Computed values

V substituting for Ti in TiTaSi4 (space group F222) (1 in 6) was studied in r2SCAN, where its energy of substitution equals 0.67 eV.
Within PBEsol, a magnesium dopant on an aluminum site in Ga<sub>3</sub>AlN<sub>4</sub> (space group P3m1) (1 out of 4) is found to have an energy of substitution of 3.07 eV.
A boron dopant on a carbon site in MgZrInC (space group P-6m2) (1 out of 8) was studied in r²SCAN+rVV10 (remark: doubtful: it includes the strain energy of another functional's geometry), where its energy of substitution equals 1.20 eV.
Within PBE+D3(BJ), an arsenic dopant on a sulfur site (site 5 of 8) in Ti<sub>2</sub>WMoS<sub>8</sub> (space group P3m1) (1 out of 24) is found to have an energy of substitution of 2.08 eV.
Within PBEsol, a carbon dopant on a nitrogen site in ScTaN<sub>2</sub> (space group P6<sub>3</sub>/mmc) (1 out of 16) is found to have an energy of substitution of 2.29 eV.
Within PET-OMat-S (machine-learned potential), a phosphorus dopant on a sulfur site (4-fold site) in dicesium trisulfide (space group Cc) (1 out of 18) is found to have an energy of substitution of 0.04 eV.
Within PET-OMat-S (machine-learned potential), a lead dopant on an indium site in InScO<sub>3</sub> (space group R3c) (1 out of 8) is found to have an energy of substitution of 2.16 eV.
Within LDA, a cadmium dopant on a silver site (site 2 of 2) in Ag<sub>3</sub>Cu<sub>3</sub>N<sub>2</sub> (space group P-4m2) (1 out of 12) (remark: doubtful: it includes the strain energy of another functional's geometry) is found to have an energy of substitution of 0.67 eV.
A potassium dopant on a barium site in double perovskite Ba<sub>2</sub>CaIrO<sub>6</sub> (1 out of 6) was studied in vdW-DF2 (remark: doubtful: it includes the strain energy of another functional's geometry), where its energy of substitution equals 3.38 eV.
Within PBEsol, Ag substituting for Zn in C15 MgZn2 (space group Fd-3m) (1 in 16) (remark: doubtful: it includes the strain energy of another functional's geometry) is found to have an energy of substitution of -0.21 eV.
Zn substituting for Ti in B2 CoTi (space group Pm-3m) (1 in 16) was studied in PET-OMat-S (machine-learned potential), where its energy of substitution equals 0.10 eV.
Within PBE, a sulfur dopant on a nitrogen site (next to 3 Ga and 3 Y) in YScGaN<sub>3</sub> (space group P3m1) (-3% (0001) epitaxial strain, dopant fraction 1/12) is found to have an energy of substitution of 1.46 eV.